First-principles data

We ran r2SCAN on Cu7Hf16N16Se12 (R3m) and found that its cell volume per atom is 15 A^3/atom.
We ran r2SCAN on Sr2Ru3O8 (C2/m) and found that its cell volume per atom is 14 A^3/atom.
When YZr2N3 (I4/mmm) is calculated with r2SCAN, the cell volume per atom is 13 A^3/atom.
When WTeS (Pnnm) is calculated with r²SCAN+rVV10, the cell volume per atom is 22 A^3/atom.
When ZrTi15O32 (I-4m2) is calculated with r2SCAN, the cell volume per atom is 12 A^3/atom.
When Sn2W8Se11S12 (P-3) is calculated with r²SCAN+rVV10, the cell volume per atom is 21 A^3/atom.
We ran r²SCAN+rVV10 on CsPt3In5Ga (Pmmn) and found that its cell volume per atom is 25 A^3/atom.
When RbAgZrTeSe2 (Cmcm) is calculated with r²SCAN+rVV10, the cell volume per atom is 29 A^3/atom.
When HfVN2 (I41/amd) is calculated with r2SCAN, the cell volume per atom is 11 A^3/atom.
When Li2CuPSe4 (I-4) is calculated with r2SCAN, the cell volume per atom is 22 A^3/atom.
We ran r²SCAN+rVV10 on Hf2ZnBi2 (I4/mmm) and found that its cell volume per atom is 24 A^3/atom.
When PdNb9S16 (P-3m1) is calculated with r2SCAN, the cell volume per atom is 19 A^3/atom.